First-principles data

Formula	Space group	System	measured	Theory	Result
PtSe2	-	2D form	-	PBEsol	a-axis length 3.698 Å; mean nearest-neighbour distance 2.500 Å; vertical distance between the top and bottom atoms 2.599 Å
NaYIr5Ag5	Cmm2, orthorhombic	at a pressure of 12 GPa	-	PBEsol	a-axis length 5.189 Å; cell length b 9.101 Å; cell length c 8.614 Å; ρ 13.16 g/cm³; mean nearest-neighbour distance 2.598 Å; minimum first-shell coordination distance d_min of Na 2.708 Å
ordered Ga0.5Al0.5As	P3m1, trigonal	-0.75% (0001) biaxial strain	-	PBEsol	a-axis length 3.981 Å; cell length c 19.87 Å; ρ 4.504 g/cm³; mean nearest-neighbour distance 2.448 Å; minimum first-shell coordination distance d_min of As 2.444 Å; maximum first-shell As–neighbour separation r_max 2.470 Å
BaAg5	P6/mmm	+0.8% biaxial strain in the (0001) plane	unstrained BaAg5 (D2d, P6/mmm): a = 5.71, c = 4.64 Å	PBEsol	a-axis length 5.778 Å; cell length c 4.525 Å; ρ 8.588 g/cm³; mean nearest-neighbour distance 2.898 Å; minimum first-shell coordination distance d_min of Ba 3.336 Å; maximum first-shell Ba–neighbour separation r_max 3.670 Å
ordered GaP0.5As0.5	Pmc2_1, orthorhombic	+2.4% uniaxial deformation along [010]	-	PBE	a-axis length 3.941 Å; cell length b 7.029 Å; cell length c 6.509 Å; ρ 4.519 g/cm³; mean nearest-neighbour distance 2.422 Å; minimum first-shell coordination distance d_min of Ga 2.402 Å
Pb2HfTiO6	I4/m, tetragonal	-0.75% (001) biaxial strain	-	PBE	a-axis length 5.671 Å; cell length c 8.220 Å; ρ 9.257 g/cm³; mean nearest-neighbour distance 2.129 Å; minimum first-shell coordination distance d_min of Ti 1.972 Å; maximum first-shell Ti–neighbour separation r_max 2.006 Å
ordered BiTe0.5Se0.5	P3m1, trigonal	+0.5% uniaxial deformation along [11-20]	-	PBE+D3(BJ)	a-axis length 4.323 Å; cell length c 23.07 Å; ρ 8.310 g/cm³; mean nearest-neighbour distance 3.015 Å; minimum first-shell coordination distance d_min of Bi 2.895 Å; maximum first-shell Bi–neighbour separation r_max 3.366 Å
YSc3InN5	R3m, rhombohedral	+1.2% (0001) biaxial strain	-	PBEsol	a-axis length 3.297 Å; cell length c 39.16 Å; ρ 5.521 g/cm³; mean nearest-neighbour distance 2.290 Å; minimum first-shell coordination distance d_min of N 2.248 Å; maximum first-shell N–neighbour separation r_max 2.370 Å
ordered In0.5Ga0.5S	P-6m2, hexagonal	-3% uniaxial deformation along [0001]	-	PBE+D3(BJ)	a-axis length 3.742 Å; cell length c 15.37 Å; ρ 4.433 g/cm³; mean nearest-neighbour distance 2.440 Å; minimum first-shell coordination distance d_min of S 2.382 Å; maximum first-shell S–neighbour separation r_max 2.498 Å
SnSi11	R3, rhombohedral	+1.5% (0001) biaxial strain	-	LDA	a-axis length 6.787 Å; cell length c 19.07 Å; ρ 2.801 g/cm³; mean nearest-neighbour distance 2.369 Å; minimum first-shell coordination distance d_min of Sn 2.537 Å; maximum first-shell Sn–neighbour separation r_max 2.554 Å
Gd2TiN3	Immm, orthorhombic	-	-	PBEsol	a-axis length 3.260 Å; cell length b 4.716 Å; cell length c 9.999 Å; ρ 8.737 g/cm³; mean nearest-neighbour distance 2.255 Å; minimum first-shell coordination distance d_min of Ti 2.180 Å
ZrTa2HfN4	Cmmm, orthorhombic	at a pressure of 3 GPa	-	PBE	a-axis length 6.326 Å; cell length b 8.947 Å; cell length c 3.164 Å; ρ 12.75 g/cm³; mean nearest-neighbour distance 2.222 Å; average distance from the Hf site to its 6 nearest neighbors 2.208 Å